{"formula": "SrAl2Te4", "sg": "Cccm", "case": "Se substituting for Te (site 2 of 2), 1 in 24", "xc": "HSE06 hybrid DFT", "lattice parameter a [Å]": 6.717, "unit-cell parameter b [Å]": 11.79, "c lattice constant [Å]": 11.83, "average distance from the impurity site to the 2 nearest atoms [Å]": 2.423, "lattice volume change on a per-atom basis [%]": -0.758}